DFT results

Crystal	Case	Functional	Remark	Hf 4f7/2 binding energy (referenced to the vacuum level of the adsorbate-free surface, calibrated to one measured line) [eV]
OH-terminated m-HfO$_2$($\bar{1}$11) (terminal OH: 2.3 nm⁻², bridging OH: 2.3 nm⁻²)	surface Hf atom (bonded to 6 O, and to F of the adsorbate; 1.6 Å below the adsorbate-free surface's top heavy atom; one of 2 alike) beside intact adsorbed WF6, adsorbate coverage of 0.76 per nm²	PBEsol ΔSCF on r2SCAN+rVV10 geometries	its lab check passed, but had no case like this; its calibration, in a metal, may not carry over; less sure for a transition metal in a compound	21.25